First-principles data

Within HSE, a (110)-cut slab of Pd₂AgGa (about 8 Å thick, with Cd for the outermost Ag) is found to have a N(E) within ~0.2 eV of EF of 0.277 states/eV per atom.

A (100) slab of AlBAs₂ (P4̄m2) (9.1 Å film) was studied in DFT-LDA (remark: doubtful: it includes the strain energy of another functional's geometry), where its surface energy γ equals 1.1 J m⁻².

Pt₄PdCu₇ (P3̄m1) was studied in HSE12s, where its incompressibility equals 172 GPa.

Within AM05, FePt2Ni (P4/mmm) is found to have a N(E) within ~0.4 eV of EF of 0.996 states/eV per atom, a DOS spin polarization near EF of -53.74 % and a maximum spin magnetic moment on a single atom of 3.156 μ_B.

Within MACE-MPA-0 (machine-learned potential), SmCo₂Ge₂ (I4/mmm) is found to have an average volume per atom of 16 A^3/atom.

ScIn3AlN5 (Imm2) was studied in r²SCAN, where its me* equals 0.16 m₀.

Within r²SCAN, a (010) slab of Ca₂Pd₂Ga (C2/c) (11.3 Å film) is found to have an electron work function of 3.3 eV.

A (001) slab of PtBiS (P2₁3) (6.3 Å film) was studied in HSEsol+SOC (remark: doubtful: it includes the strain energy of another functional's geometry), where its surface energy γ equals 0.5 J m⁻².